Within DD-RSH-CAM, a S dopant on an O site in bixbyite In2O3 is found to have a distance between S and its nearest neighbor In in the 0 charge state of 2.35 Å and a S dopant offset from the lattice site at q = 0 of 0.22 Å.